The etch step (*N)(*O)2Si(OH) + H2O(g) → (*O)2Si(OH)2 + *NH (H2O breaking the Si-N back bond) on amorphous Si2N2O with 1.7 NH2, 3.4 OH and 3.4 NH per nm² (at the Si that starts bonded to O at 1.62, O at 1.63, O at 1.63 and N at 1.71 Å, whose 1.71 Å bond breaks, 1.18 nm² cell) was studied in HSE06-D3(BJ)//r2SCAN+rVV10 (remark: its edge-sharing tetrahedra may be unusually reactive; one patch of a glass that a learned potential made; one site of one small amorphous model; the surface is metastable, as it has a lower form), where its theoretical electronic gap of the thin slab model with surface-bound products, counting surface states equals 5.11 eV.

Within r2SCAN+rVV10, the reaction Ga(CH3)3(g) → Ga(CH3)2* + CH3* (dissociative adsorption) at two top atoms that face each other across a trough (bare Si and bare Si) on otherwise H-terminated Si(110) (1.25 nm² simulation cell) is found to have a zero-point vibrational contribution to ΔE_ads in the pre-reaction state of 0.00 eV and a ZPE(product) − ZPE(separated reactants) of 0.05 eV.